{"compound": "Al2PtSr", "space_group": "Cmcm, No. 63", "method": "DFT-r2SCAN", "formation enthalpy [eV/atom]": -0.89}
{"compound": "PtPdMg", "space_group": "Cmmm, No. 65", "method": "DFT-r2SCAN", "formation enthalpy [eV/atom]": -0.65}
{"compound": "half-Heusler SnIrTi", "method": "DFT-r2SCAN", "formation enthalpy [eV/atom]": -0.67}
{"compound": "Na2PdCl4", "space_group": "P21/c", "method": "r²SCAN+rVV10", "formation enthalpy [eV/atom]": -1.50}